At the r2SCAN meta-GGA level, TiZr$_{2}$InN$_{5}$ (Pnma) shows an atomic volume of 12.6 Å³ per atom.

According to r2SCAN meta-GGA, VAl$_{2}$Cd$_{4}$Li$_{5}$S$_{12}$ (Pm) has an atomic volume of 21.9 Å³ per atom.

According to r2SCAN meta-GGA, AgMnK$_{2}$H$_{6}$ (Fm$\bar{3}$m) has an atomic volume of 12.1 Å³ per atom.

According to r²SCAN+U, NiSi$_{2}$O$_{5}$ (Pbam) has an atomic volume of 11.0 Å³ per atom.

At the r²SCAN+rVV10 level, ScMgSbO$_{5}$ (P2$_{1}$/c) shows an atomic volume of 10.7 Å³ per atom.

At the r²SCAN+U level, Ni2PtF6 (P42/mnm) shows an atomic volume of 12.3 Å³ per atom.

According to r²SCAN+rVV10, Ru$_{2}$FeS$_{6}$ (P2$_{1}$/c) (no spin) has an atomic volume of 14.2 Å³ per atom.

At the r2SCAN meta-GGA level, InCu$_{3}$O$_{3}$ (I4$_{1}$32) shows an atomic volume of 15.3 Å³ per atom.